Task: estimate the r²SCAN result for Pd2Zn6Al (C2/m, monoclinic).
Answer: states at the Fermi level 0.29 per eV per atom

Q: What does r2SCAN+rVV10 give for CdSnSbAs (Cc, monoclinic)?
A: The states at the Fermi level is 0.003 per eV per atom.

Q: What does r²SCAN give for SrY2Rh9 (R-3m, rhombohedral)?
A: The states at the Fermi level is 0.97 per eV per atom.

Task: estimate the r2SCAN+rVV10 result for Ba2PdAs2 (C2/m, monoclinic).
Answer: states at the Fermi level 0.47 per eV per atom

Q: What does r²SCAN give for La4CuIn (C2/c, monoclinic)?
A: The states at the Fermi level is 1.07 per eV per atom.

Task: estimate the r²SCAN result for CaPdIn3 (Pnma).
Answer: states at the Fermi level 0.33 per eV per atom

Q: What does r²SCAN give for ScMg14Zr (P4/mmm, tetragonal)?
A: The states at the Fermi level is 0.54 per eV per atom.

Q: What does r²SCAN give for HfNbRu2 (Fm-3m, cubic)?
A: The states at the Fermi level is 0.78 per eV per atom.